Calculated properties

Q: What does r²SCAN ΔSCF on r²SCAN+rVV10 geometries give for a surface Ti atom (bonded to 7 Si, and to N of the adsorbate; 0.2 Å above the adsorbate-free surface's top heavy atom) beside intact adsorbed ZrCp(NMe2)3 on bare (001) surface of C54-TiSi₂ (adsorbed at a surface density of 0.64 × 10¹⁴ per cm²) (remark: its lab check passed, but had no case like this; the thin slab distorts; the surface is metastable, as it has a lower form; at best metastable, as a reacted form is lower)?
A: The core-level Ti 2p3/2 binding-energy shift (relative to the substrate's own line) is 0.78 eV, the initial-state part of the Ti 2p3/2 shift (relative to the substrate's own line) is 1.14 eV and the final-state (screening) part of the Ti 2p3/2 shift (relative to the substrate's own line) is -0.36 eV.